Calculated properties

## a-SiO2 (1.4 free OH nm⁻²), etch step (*O)2Si(OH)2 + H2O(g) + H2O(g) → (*O)Si(OH)3 + *OH + H2O(g) (H2O breaking the Si-O back bond, with a second H2O as the proton's relay; once the site has reacted with 1 H2O), at the Si that starts bonded to O at 1.61, O at 1.63, O at 1.63 and O at 1.64 Å, whose 1.61 Å bond breaks, 1.45 nm² cell
transition-state theory on HSE06-D3(BJ)//r²SCAN+rVV10 results
remark: r2SCAN+rVV10 missed its lab check on barriers; a higher saddle may lie on the way; one patch of a glass that a learned potential made; one site of one small amorphous model; the barrier may be largely the molecule's release from another site; the saddle may be that of another motion; the surface is metastable, as it has a lower form
log10 of the rate constant in s⁻¹ for reaction from the adsorbed state at 25 °C: -29.6
log10 of the rate constant in s⁻¹ for reaction from the adsorbed state at 250 °C: -11.1
log10 of the rate constant in s⁻¹ for reaction from the adsorbed state at 600 °C: -1.3